First-principles data

## In5N2As2Sb (R3m), +2% uniaxial strain along [0001]
SOGGA results
theoretical bandgap energy: 0.0 eV

## CaAuBi (P4/nmm)
PET-OMat-S (machine-learned potential) results
min. optical phonon freq. at Γ (imag. as negative): 28.85 1/cm

## triclinic AlTeF (P1̄, No. 2)
PET-MAD-S 1.6+D3(BJ) (machine-learned potential) results
min. optical phonon freq. at Γ (imag. as negative): 80.48 1/cm

## TiAu4 (I4/m), +1.5% uniaxial strain along [100]
DFT-r2SCAN results
V/N: 17 Å^3/atom

## orthorhombic Ni₅Mn₃ (Cmmm, No. 65), -2% uniaxial strain along [010]
MEAM (force field) results
remark: doubtful: it relaxed to a cell whose proportions differ from the given one's by over 8%
strain energy Es: 1.742 meV/atom
σ (uniaxial, tension positive): -2.365 GPa

## tetragonal Ir₆CoRu (P4/mmm, No. 123), at 5 GPa
DFT-r2SCAN results
relative volume change: -1.340 %

## monoclinic ordered AlSe₀.₅S₀.₅ (P2₁/m, No. 11)
MS-PBEl results
harmonic average of the effective mass of holes over crystal directions: 0.663 m_e

## orthorhombic Be₃Cd₂S₃Se₂ (Imm2, No. 44)
DFT-r2SCAN results
me*: 0.23 m_e

## orthorhombic PtTe₂ (Pnma, No. 62)
rev-vdW-DF2 results
formation energy: -0.3 eV/atom
lab value: PtTe2 (P-3m1): formation enthalpy -14 kcal/mol, or -0.202 eV/atom (298 K)

## cubic SnFeRuZr (F4̄3m, No. 216), on the lattice of ZrRuFeGe
SevenNet-0 (machine-learned potential) results
B0: 270 GPa

## tetragonal NiCo₅MoTa (P4/mmm, No. 123)
DFT (LDA) results
N(E) within ~0.2 eV of EF: 0.853 states/eV per atom
maximum local spin moment: 0.000 μB

## tetragonal ordered Cs₁.₅Rb₀.₅Se (I4̄2d, No. 122)
DFT-HSE06 results
formation energy: -1.2 eV/atom